| compound | system | functional | remark | result |
|---|---|---|---|---|
| gas-phase protolysis Rh(acac)3 + HI → Rh(acac)2I + Hacac | Hacac: acetylacetone (enol), acac: acetylacetonate | PW6B95-D3(BJ)//ωB97X-D3(BJ) | the same calculation in ωB97M-V missed its lab check on transition metals' reaction enthalpies | ΔrH(298 K) 17.2 kJ/mol |
| gas-phase reaction PH2(OEt) → PH2(OH) + C2H4 | - | r2SCAN-D4//PBE0-D3(BJ) | not checked against measurements | ΔH_rxn at 298 K 77.6 kJ/mol |
| gas-phase reaction Ta((CH3)3CN)(N(CH3)2)3 → Ta(CH3C(CH3)N)(N(CH3)2)3 + CH3 | - | RPBE//PBE0-D3(BJ) | not checked against measurements | ΔrH(298 K) 233.4 kJ/mol |
| gas-phase ligand exchange between MoBr4 and Al(CH3)2Cl to form MoBr3Cl and Al(CH3)2Br | - | CCSD(T)//ωB97X-D3(BJ) | not checked against measurements | ΔrH(298 K) 10.9 kJ/mol |
| the gas-phase reaction N(CH3)3 → N(CH3)2 + CH3 | - | ωB97M-V//PBE0-D3(BJ) | - | ΔrH(298 K) 327.4 kJ/mol |
| gas-phase reaction Ir(Me-amd)(CO)2 → Ir(Me-amd)(CO) + CO | Me-amd: N,N'-dimethylacetamidinate | CCSD(T)//PBE0-D3(BJ) | not checked against measurements | ΔrH(298 K) 270.3 kJ/mol |
| gas-phase ligand exchange Al(CH3CH(CH3)O)(CH3)2 + AlCl3 → Al(CH3)2Cl + Al(CH3CH(CH3)O)Cl2 | - | CCSD(T)//ωB97X-D3(BJ) | not checked against measurements | ΔrH(298 K) -13.7 kJ/mol |
| gas-phase ligand exchange between SiH2Cl2 and Al(C2H5)3 to form SiHCl2CH2CH3 and AlH(C2H5)2 | - | r2SCAN-D4//ωB97X-D3(BJ) | not checked against measurements | ΔrH(298 K) -23.5 kJ/mol |
| the gas-phase reaction CH3C(CH3)NC(CH3)O → CH3C(CH3)NCO + CH3 | - | optB88-vdW//PBE0-D3(BJ) | - | ΔrH(298 K) 282.5 kJ/mol |
| the gas-phase ligand exchange ZnCl2 + AlH(CH3)2 → ZnHCl + Al(CH3)2Cl | - | PBE0-D3(BJ)//ωB97X-D3(BJ) | not checked against measurements | ΔrH(298 K) -61.7 kJ/mol |
| the gas-phase reaction Hf(MeCp)2Me(OMe) + NH3 → Hf(MeCp)Me(NH2)(OMe) + MeCpH | - | ωB97M-V//PBE0-D3(BJ) | not checked against measurements | ΔH_rxn at 298 K 72.2 kJ/mol; Gibbs energy change on reaction at 298 K and 1 bar 55 kJ/mol; Gibbs energy change on reaction at 500 K and 1 bar 42 kJ/mol; Gibbs energy change on reaction at 700 K and 1 bar 29 kJ/mol |
| the gas-phase reaction Al(CH3CH(CH3)O)(CH3)2 + Si(OOH)(OSiH3)3 → Al(OOSi(OSiH3)3)(CH3CH(CH3)O)(CH3) + CH4 | second reactant: a molecular model of a hydroperoxide; surface modeled: silica | PW6B95-D3(BJ)//ωB97X-D3(BJ) | not checked against measurements; the new group bends back onto the metal, which a surface may not allow | ΔrH(298 K) -201.6 kJ/mol |
| gas-phase silyl group transfer between ScBr3 and SiH4 producing Sc(SiH3)Br2 and HBr | - | r2SCAN-D4//ωB97X-D3(BJ) | not checked against measurements | ΔrH(298 K) 226.9 kJ/mol |
| the gas-phase reaction Ru(cymene)(tmm) → Ru(cymene) + tmm | cymene: p-cymene, tmm: trimethylenemethane | rev-vdW-DF2//PBE0-D3(BJ) | not checked against measurements; a species has a lower, rearranged form | ΔrH(298 K) 527.0 kJ/mol |
| gas-phase reaction SiF4 + H2O → SiF3(OH) + HF | - | ωB97M(2)//PBE0-D3(BJ) | - | ΔH_rxn at 298 K 29.7 kJ/mol |
| the gas-phase ligand exchange MoCl5 + Al(CH3)3 → Mo(CH3)Cl4 + Al(CH3)2Cl | - | CCSD(T)//ωB97X-D3(BJ) | not checked against measurements | ΔrH(298 K) -96.3 kJ/mol |
| gas-phase reaction Al(CH2CHCH2)(CH3)2 → Al(CH3) + CH3CH2CHCH2 | - | ωB97M(2)//PBE0-D3(BJ) | not checked against measurements | ΔrH(298 K) 155.2 kJ/mol |
| the gas-phase reaction SeH(OtBu) → Se + tBuOH | - | PBE0-D3(BJ) | not checked against measurements | ΔH_rxn at 298 K 96.3 kJ/mol; entropy of reaction at 298 K and 1 bar 124 J/(mol K) |
| the gas-phase reaction TiCp(NMe2)3 + HF → TiF(NMe2)3 + CpH | - | CCSD(T)//PBE0-D3(BJ) | not checked against measurements | ΔH_rxn at 298 K -40.0 kJ/mol |
| the gas-phase reaction SiH3(NiPr2) + NH3 → SiH2(NH2)(NiPr2) + H2 | - | CCSD(T)//PBE0-D3(BJ) | - | ΔH_rxn at 298 K -53.4 kJ/mol |
| gas-phase reaction Mo(NtBu)2(StBu)2 + H2 → Mo(NtBu)2H(StBu) + tBuSH | - | ωB97M(2)//PBE0-D3(BJ) | not checked against measurements | ΔH_rxn at 298 K 105.2 kJ/mol |
| gas-phase reaction ZnMe(nBu) → ZnHMe + C4H8 | C4H8: 1-butene | ωB97M-V//PBE0-D3(BJ) | not checked against measurements | ΔH_rxn at 298 K 92.2 kJ/mol; Gibbs energy change on reaction at 298 K and 1 bar 52 kJ/mol; Gibbs energy change on reaction at 500 K and 1 bar 22 kJ/mol; Gibbs energy change on reaction at 700 K and 1 bar -9 kJ/mol |
| the gas-phase ligand exchange SiCl(CH3)3 + SiH3N(CH3)2 → Si(CH3)3(N(CH3)2) + SiH3Cl | - | CCSD(T)//ωB97X-D3(BJ) | not checked against measurements | ΔrH(298 K) 13.8 kJ/mol |
| the gas-phase reaction Ru(EtCp)(dmpd) + H2O → Ru(EtCp)(OH) + Hdmpd | dmpd: 2,4-dimethylpentadienyl | ωB97M(2)//PBE0-D3(BJ) | not checked against measurements | ΔH_rxn at 298 K 213.9 kJ/mol |